{"compound": "monoclinic-phase HfO2(-111) without adsorbates", "system": "one impact of a neutral 25 eV C atom, incident along the normal, on a line that passes 0.80 Å from O 1.2 Å below the top and 1.59 Å from Hf 1.2 Å below the top, slab at 0 K", "method": "r2SCAN molecular dynamics", "remark": "the total energy wasn't well conserved; one trajectory, not a mean", "maximum recoil energy Er,max of O slab atoms [eV]": 7.51, "maximum recoil energy Er,max of Hf slab atoms [eV]": 1.03}